DFT results

Ba2SrPd (Immm)
functional: r2SCAN+rVV10
elastic constant (C11): 29.8 GPa
elastic constant (C12): 8.8 GPa
elastic constant (C13): 6.2 GPa
elastic constant (C22): 36.8 GPa
elastic constant (C23): 6.5 GPa
elastic constant (C33): 20.1 GPa

SrPd6Ga4 (P-6m2)
functional: DFT-r2SCAN
elastic constant (C11): 187 GPa
elastic constant (C12): 99.4 GPa
elastic constant (C13): 103 GPa
elastic constant (C33): 176 GPa
elastic constant (C44): 54.9 GPa

Y2IrPdAl4 (Amm2)
functional: DFT-r2SCAN
elastic constant (C44): 37.4 GPa
elastic constant (C55): 57.5 GPa
elastic constant (C66): 90.2 GPa

Ni(NO3)2·2H2O (P2_1/c)
functional: r2SCAN+U+rVV10
elastic constant (C44): 28.9 GPa
elastic constant (C55): 27.8 GPa
elastic constant (C66): 17.5 GPa
elastic constant (C15): 4.7 GPa
elastic constant (C25): -2.8 GPa
elastic constant (C35): 2.6 GPa